DFT-PBEsol predicts that B3PAsSb [Cm] (ε_[100] = -1.6%, uniaxial) has a theoretical minimum direct band gap of 0.960 eV.
DFT-PBEsol gives Mg3Zr [Cmmm] a cell volume per atom of 21.9 Å3/atom.
r2SCAN+rVV10 gives ordered Hf0.5Ti0.5Se2 [C2/c] an E_form of -1.41 eV/atom.
AM05 predicts that ScNbO4 [P21/c] has a cell volume per atom of 12.0 Å3/atom.
DFT-HSE06 predicts that SrCdF4 [I41/a] has a cell volume per atom of 15.2 Å3/atom.
DFT-r2SCAN gives SrCaZnTe3 [Cmcm] an E_form of -1.45 eV/atom.
r2SCAN+SOC predicts that ordered Mg0.25Cd0.75Se [C2/m] has a theoretical minimum direct band gap of 0.501 eV.
DFT-PBEsol predicts that K2Cd2OSe2 [C2/m] (+3% biaxial strain in the (010) plane, other dimensions held) (remark: without LO-TO splitting) has a highest phonon wavenumber at q = 0 (without LO–TO splitting) of 532 1/cm.
When unstrained NbIr (phase not stated) is measured, the band gap is 0 eV (a metal, no gap). DFT-HSE06 gives NbIr [P4/mmm] (ε = -1.5% along [100], all other strain components zero) a theoretical band gap E_g of 0.00 eV.
DFT-r2SCAN gives Co2Sn3Pb [Fmm2] a lowest optical phonon frequency at Γ (imaginary shown as negative) of 87.75 1/cm.
DFT-HSE06 gives ordered Sc0.5In0.25Al0.25N [P3m1] (under 4 GPa pressure) (remark: doubtful: the cell's symmetry or starting geometry may have kept it from a lower structure) a theoretical minimum direct band gap of 2.881 eV.
BEEF-vdW predicts that Au2AgZn [C2/m] has a cell volume per atom of 17.8 Å3/atom.